Within r2SCAN+rVV10, TaC2H6TeCl5 (Cmc21) is found to have a principal EFG component Vzz at the Ta site of 14.5 ×10²¹ V/m², a quadrupole asymmetry parameter for tantalum of 0.02, a Ta quadrupolar coupling constant CQ (absolute value) of 1112 MHz, a Ta NQR frequency ν_NQR (highest line) of 238 MHz, a principal EFG component Vzz at the C site of 2.71 ×10²¹ V/m² and a quadrupole asymmetry parameter for carbon of 0.04.
NiPtZn2 (P4/mmm, tetragonal) was studied in r²SCAN, where its principal EFG component Vzz at the Ni site equals 3.04 ×10²¹ V/m², its quadrupole asymmetry parameter for nickel equals 0.00, its Ni quadrupolar coupling constant CQ (absolute value) equals 11.9 MHz, its Ni NQR frequency ν_NQR (highest line) equals 5.96 MHz, its principal EFG component Vzz at the Zn site equals 3.01 ×10²¹ V/m² and its quadrupole asymmetry parameter for zinc equals 0.63.
SrLaPd2Sb2 (P-3m1, trigonal) was studied in r2SCAN+rVV10, where its principal EFG component Vzz at the Sr site equals -1.61 ×10²¹ V/m², its quadrupole asymmetry parameter for strontium equals 0.00, its Sr quadrupolar coupling constant CQ (absolute value) equals 11.9 MHz, its Sr NQR frequency ν_NQR (highest line) equals 1.98 MHz, its principal EFG component Vzz at the La site equals -0.70 ×10²¹ V/m² and its quadrupole asymmetry parameter for lanthanum equals 0.00.
Within r2SCAN+U, Cs2VW3O12 (R-3m, rhombohedral) is found to have a principal EFG component Vzz at the Cs site of 0.83 ×10²¹ V/m², a quadrupole asymmetry parameter for cesium of 0.18, a Cs quadrupolar coupling constant CQ (absolute value) of 0.069 MHz, a Cs NQR frequency ν_NQR (highest line) of 0.015 MHz, a principal EFG component Vzz at the V site of 8.84 ×10²¹ V/m² and a quadrupole asymmetry parameter for vanadium of 0.16.
La4Ge2Bi (I-42d, tetragonal) was studied in r²SCAN, where its principal EFG component Vzz at the La site equals -5.98 ×10²¹ V/m², its quadrupole asymmetry parameter for lanthanum equals 1, its La quadrupolar coupling constant CQ (absolute value) equals 29.8 MHz, its La NQR frequency ν_NQR (highest line) equals 5.69 MHz, its principal EFG component Vzz at the Ge site equals 5.21 ×10²¹ V/m² and its quadrupole asymmetry parameter for germanium equals 0.89.
C17H20N2O (P1, triclinic) was studied in r2SCAN+rVV10, where its principal EFG component Vzz at the O site equals -14.0 ×10²¹ V/m², its quadrupole asymmetry parameter for oxygen equals 0.45, its O quadrupolar coupling constant CQ (absolute value) equals 8.66 MHz and its O NQR frequency ν_NQR (highest line) equals 2.51 MHz.
Within r²SCAN, Sc4ZrCo5 (P4/mmm, tetragonal) is found to have a principal EFG component Vzz at the Zr site of 0.81 ×10²¹ V/m², a quadrupole asymmetry parameter for zirconium of 0.00, a Zr quadrupolar coupling constant CQ (absolute value) of 3.45 MHz and a Zr NQR frequency ν_NQR (highest line) of 1.04 MHz.
YCuGeSe3 (Cmcm) was studied in r²SCAN, where its principal EFG component Vzz at the Y site equals -1.82 ×10²¹ V/m², its quadrupole asymmetry parameter for yttrium equals 0.17, its principal EFG component Vzz at the Cu site equals 1.14 ×10²¹ V/m², its quadrupole asymmetry parameter for copper equals 0.13, its Cu quadrupolar coupling constant CQ (absolute value) equals 6.07 MHz and its Cu NQR frequency ν_NQR (highest line) equals 3.04 MHz.
Within r2SCAN+rVV10, C35H24N2O14Rh2 (P-1, triclinic) is found to have a principal EFG component Vzz at the N site of -7.55 ×10²¹ V/m², a quadrupole asymmetry parameter for nitrogen of 0.36, a N quadrupolar coupling constant CQ (absolute value) of 3.73 MHz, a N NQR frequency ν_NQR (highest line) of 3.14 MHz, a principal EFG component Vzz at the Rh site of -16.1 ×10²¹ V/m² and a quadrupole asymmetry parameter for rhodium of 0.27.
Within r²SCAN, RbSn2(AsO4)3 (R-3c, rhombohedral) is found to have a principal EFG component Vzz at the As site of -1.15 ×10²¹ V/m², a quadrupole asymmetry parameter for arsenic of 0.52, an As quadrupolar coupling constant CQ (absolute value) of 8.63 MHz and an As NQR frequency ν_NQR (highest line) of 4.51 MHz.
Within r²SCAN, CaPtO3 (P6322) is found to have a principal EFG component Vzz at the Ca site of -1.83 ×10²¹ V/m², a quadrupole asymmetry parameter for calcium of 0.00, a Ca quadrupolar coupling constant CQ (absolute value) of 1.81 MHz, a Ca NQR frequency ν_NQR (highest line) of 0.387 MHz, a principal EFG component Vzz at the O site of -14.1 ×10²¹ V/m² and a quadrupole asymmetry parameter for oxygen of 0.21.
C12H10Br6CuN2O2 (P2_1/c, monoclinic) was studied in r2SCAN+rVV10, where its principal EFG component Vzz at the N site equals -4.66 ×10²¹ V/m², its quadrupole asymmetry parameter for nitrogen equals 0.26, its N quadrupolar coupling constant CQ (absolute value) equals 2.30 MHz, its N NQR frequency ν_NQR (highest line) equals 1.88 MHz, its principal EFG component Vzz at the Cu site equals 4.73 ×10²¹ V/m² and its quadrupole asymmetry parameter for copper equals 0.58.
Bi2FeHfO6 (P2_1/c, monoclinic) was studied in r2SCAN+U, where its principal EFG component Vzz at the Hf site equals 4.18 ×10²¹ V/m², its quadrupole asymmetry parameter for hafnium equals 0.55, its Hf quadrupolar coupling constant CQ (absolute value) equals 341 MHz and its Hf NQR frequency ν_NQR (highest line) equals 70.7 MHz.
Within r²SCAN, SrPt2B (P6_222, hexagonal) is found to have a principal EFG component Vzz at the Sr site of -2.08 ×10²¹ V/m², a quadrupole asymmetry parameter for strontium of 0.48, a Sr quadrupolar coupling constant CQ (absolute value) of 15.3 MHz, a Sr NQR frequency ν_NQR (highest line) of 2.51 MHz, a principal EFG component Vzz at the B site of -1.07 ×10²¹ V/m² and a quadrupole asymmetry parameter for boron of 0.62.
Within r2SCAN+rVV10, Ag3ZrBr7 (Cm, monoclinic) is found to have a principal EFG component Vzz at the Zr site of 1.67 ×10²¹ V/m², a quadrupole asymmetry parameter for zirconium of 0.58, a Zr quadrupolar coupling constant CQ (absolute value) of 7.12 MHz and a Zr NQR frequency ν_NQR (highest line) of 2.02 MHz.
Within r2SCAN+rVV10, BiNi2Te3 (R-3m, rhombohedral) is found to have a principal EFG component Vzz at the Bi site of 5.13 ×10²¹ V/m², a quadrupole asymmetry parameter for bismuth of 0.00, a Bi quadrupolar coupling constant CQ (absolute value) of 52.3 MHz, a Bi NQR frequency ν_NQR (highest line) of 8.72 MHz, a principal EFG component Vzz at the Te site of 5.99 ×10²¹ V/m² and a quadrupole asymmetry parameter for tellurium of 0.15.